First-principles data

Calculations on SrIrZnGa (R3m) with r2SCAN yield an imaginary part of the dielectric constant due to interband transitions at 3 eV of 6.1 and an imaginary part of the dielectric constant due to interband transitions at 5 eV of 5.1.
With r2SCAN+rVV10, we obtain for C4H12AlF5N10 (Fdd2) an E_hull of 85 meV per atom, a cohesive energy of the solid of 4.45 eV atom⁻¹ and a D_calc of 1.94 g/cc.
With r2SCAN, we obtain for Ta4Rh3 (P6/mmm, #191) a reflectivity for light of wavelength 450 nm of 60 %, a reflectivity for light of wavelength 550 nm of 60 %, a reflectivity for light of wavelength 633 nm of 64 % and a reflectivity for light of wavelength 650 nm of 63 %.
Calculations on NaVTcS3 (P-1, #2) with r2SCAN yield an effective mass of holes in a direction inclined at 10° to [10−1] of 1.4 mₑ, a hole eff. mass (28° from a) of 4.4 mₑ and a mh* (5° from b*) of 11 mₑ.